TaWAs2 (space group Pmm2) | optB88-vdW (remark: without LO-TO splitting) | highest optical phonon frequency at Γ 263 cm⁻¹
WMo2N3 (space group #12) | PET-MAD-S 1.6 (machine-learned potential) (remark: without LO-TO splitting) | highest optical phonon frequency at Γ 599 cm⁻¹
B2 NiAl (space group Pm-3m) | MACE-MPA-0 (machine-learned potential) (remark: without LO-TO splitting) | highest optical phonon frequency at Γ 275 cm⁻¹
lonsdaleite (C) | rev-vdW-DF2 (remark: without LO-TO splitting) | highest optical phonon frequency at Γ 1297 cm⁻¹; vs experimental value: C (diamond, Fd-3m): highest zone-centre phonon 1332 cm⁻¹ (single crystal, Raman)
ReMoTe4, sheet | DFT (PBE) (remark: without LO-TO splitting) | highest optical phonon frequency at Γ 256 cm⁻¹
alpha-NaFeO2-type NaInO2 (space group R-3m), on the lattice of CuInO2 | PET-OMat-S (machine-learned potential) (remark: without LO-TO splitting) | highest optical phonon frequency at Γ 728 cm⁻¹
HgF2 (space group Fm-3m), at 10 GPa | PBE+D3(BJ) (remark: without LO-TO splitting) | highest optical phonon frequency at Γ 271 cm⁻¹
Au10CdSn (space group C2) | SevenNet-l3i5 (machine-learned potential) (remark: without LO-TO splitting) | highest optical phonon frequency at Γ 139 cm⁻¹